Calculated properties

Within SevenNet-l3i5 (machine-learned potential), Sc2BAlN4 (No. 156) is found to have a lowest optical phonon frequency at Γ (imaginary shown as negative) of -352.6 cm⁻¹.
SnSrSeO6 (No. 149) (cell parameters taken from CaSnSeO6) was studied in r2SCAN, where its lowest optical phonon frequency at Γ (imaginary shown as negative) equals 98.84 cm⁻¹, its mean high-frequency relative permittivity equals 3.405, its long-wavelength refractive index n∞ averaged over polarisation directions equals 1.845 and its birefringence (ne − no) equals -0.166.
Within MACE-MPA-0 (machine-learned potential), GaInSc2O6 (No. 164) (uniaxial [0001] strain of -3%, laterally clamped) is found to have a lowest optical phonon frequency at Γ (imaginary shown as negative) of 53.28 cm⁻¹.
Within rVV10, Hf3S3SeTe2 (No. 157) (strained +1.12% in shear between [11-20] and [0001]) is found to have a lowest optical phonon frequency at Γ (imaginary shown as negative) of 57.19 cm⁻¹.
Within vdW-DF-cx, half-Heusler MgPtSb (F-43m) (+1% biaxial strain in the (110) plane) is found to have a lowest optical phonon frequency at Γ (imaginary shown as negative) of 130.7 cm⁻¹.
wurtzite MgTe (P63mc) (-0.75% biaxial strain in the (0001) plane) was studied in PBEsol, where its lowest optical phonon frequency at Γ (imaginary shown as negative) equals 35.55 cm⁻¹, its Tr(κL)/3 at 300 K equals 7.859 W/mK, its phonon thermal conductivity perpendicular to the c-axis at 300 K equals 7.366 W/mK, its c-axis κ_lat at 300 K equals 8.845 W/mK and its Tr(κL)/3 at 300 K with zero isotopic mass variance equals 8.076 W/mK.
CoRu7 (No. 225) was studied in HISS, where its lowest optical phonon frequency at Γ (imaginary shown as negative) equals 81.83 cm⁻¹.
Within r2SCAN, Al5AsSb4 (I-4) (at 1 GPa) is found to have a lowest optical phonon frequency at Γ (imaginary shown as negative) of 87.04 cm⁻¹, a Tr(κL)/3 at 300 K of 40.07 W/mK, a phonon thermal conductivity perpendicular to the c-axis at 300 K of 40.07 W/mK, a c-axis κ_lat at 300 K of 40.06 W/mK and a Tr(κL)/3 at 300 K with zero isotopic mass variance of 40.94 W/mK.
Within HISS, Zn2HgSeTe2 (No. 44) (uniaxially strained by -0.5% along [010]) is found to have a lowest optical phonon frequency at Γ (imaginary shown as negative) of 33.43 cm⁻¹.
AuTi3 (No. 123) (ε_biax = +2% in the (001) plane) was studied in HSE06, where its lowest optical phonon frequency at Γ (imaginary shown as negative) equals 95.95 cm⁻¹.
β-vanadium pentoxide (ε_biax = -1.2% in the (001) plane) was studied in r2SCAN+D3(BJ), where its lowest optical phonon frequency at Γ (imaginary shown as negative) equals 101.0 cm⁻¹.
Sr3BaO4 (No. 221) (ε_biax = +1% in the (001) plane) was studied in HISS, where its lowest optical phonon frequency at Γ (imaginary shown as negative) equals 91.74 cm⁻¹.
Within PBEsol, SnInLi6 (No. 187) is found to have a lowest optical phonon frequency at Γ (imaginary shown as negative) of 45.09 cm⁻¹, a phonon resistivity ρph perpendicular to c at T = 300 K of 37.81 μΩ cm, a phonon resistivity ρph parallel to c at T = 300 K of 27.55 μΩ cm, an electron-phonon coupling parameter of 0.717 and a mean free path le of conduction electrons at 300 K of 4.839 nm.
Within r2SCAN, AlGa2Tl2As5 (No. 160) is found to have a lowest optical phonon frequency at Γ (imaginary shown as negative) of 25.96 cm⁻¹.
MgCuO2 (Cmme) (+3% uniaxial strain along [010], other dimensions held) was studied in PBEsol, where its lowest optical phonon frequency at Γ (imaginary shown as negative) equals 55.99 cm⁻¹.
Within r2SCAN, Ru2VTa (No. 123) (cell parameters taken from ZrVRu2) is found to have a lowest optical phonon frequency at Γ (imaginary shown as negative) of 97.72 cm⁻¹.
AlIn4PAs4 (No. 160) (uniaxially strained by -3% along [11-20]) was studied in r2SCAN, where its lowest optical phonon frequency at Γ (imaginary shown as negative) equals 33.81 cm⁻¹.
TiVSi (P4/nmm) (-2% uniaxial strain along [100]) was studied in PBEsol, where its lowest optical phonon frequency at Γ (imaginary shown as negative) equals 162.0 cm⁻¹.
Within PET-OMat-S (machine-learned potential), ZnHg2CdTe4 (No. 160) is found to have a lowest optical phonon frequency at Γ (imaginary shown as negative) of 20.76 cm⁻¹.
Within PET-OMat-S (machine-learned potential), Al3Cu2 (No. 164) (cell parameters taken from Ru2Al3) is found to have a lowest optical phonon frequency at Γ (imaginary shown as negative) of 97.89 cm⁻¹.
Within r2SCAN, rubidium azide (RbN3) (No. 140) (cell parameters taken from KN3) is found to have a lowest optical phonon frequency at Γ (imaginary shown as negative) of 60.24 cm⁻¹, a mean high-frequency relative permittivity of 2.663, a long-wavelength refractive index n∞ averaged over polarisation directions of 1.632 and a birefringence (ne − no) of -0.216.
Within r2SCAN, kesterite-type CZTSe (ε_biax = +1% in the (100) plane) is found to have a lowest optical phonon frequency at Γ (imaginary shown as negative) of 61.76 cm⁻¹.
AlYPAs (No. 160) was studied in PBEsol, where its lowest optical phonon frequency at Γ (imaginary shown as negative) equals -30.41 cm⁻¹, its mean high-frequency relative permittivity equals 9.234 and its long-wavelength refractive index n∞ averaged over polarisation directions equals 3.039.
Within WC, NiAgP (No. 216) is found to have a lowest optical phonon frequency at Γ (imaginary shown as negative) of 168.4 cm⁻¹.
L12 Pt3Pb (Pm-3m) was studied in optB88-vdW, where its lowest optical phonon frequency at Γ (imaginary shown as negative) equals 74.98 cm⁻¹.
AlCaF6 (No. 225) (uniaxial [111] strain of +1.5%, laterally clamped) was studied in PET-MAD-S 1.6 (machine-learned potential), where its lowest optical phonon frequency at Γ (imaginary shown as negative) equals -26.46 cm⁻¹.
HgZnBe2S4 (No. 111) (ε_biax = +1% in the (001) plane) was studied in HSE06, where its lowest optical phonon frequency at Γ (imaginary shown as negative) equals 67.99 cm⁻¹.
Within SevenNet-0+D3(BJ) (machine-learned potential), ZrAs2O6F2 (No. 164) is found to have a lowest optical phonon frequency at Γ (imaginary shown as negative) of -31.03 cm⁻¹.
GaAg2BiS4 (No. 82) was studied in PBEsol, where its lowest optical phonon frequency at Γ (imaginary shown as negative) equals 21.56 cm⁻¹, its mean high-frequency relative permittivity equals 8.529 and its long-wavelength refractive index n∞ averaged over polarisation directions equals 2.920.
Within PBEsol, CaLa2SiO6 (R-3) is found to have a lowest optical phonon frequency at Γ (imaginary shown as negative) of 85.79 cm⁻¹, a mean high-frequency relative permittivity of 4.730, a long-wavelength refractive index n∞ averaged over polarisation directions of 2.175 and a birefringence (ne − no) of -0.060.
MgZnTe2 (I-42d) was studied in PBEsol, where its lowest optical phonon frequency at Γ (imaginary shown as negative) equals 50.68 cm⁻¹.
Within PBEsol, Sn2ZrHf3 (No. 115) (ε_biax = -0.5% in the (001) plane) is found to have a lowest optical phonon frequency at Γ (imaginary shown as negative) of 62.34 cm⁻¹.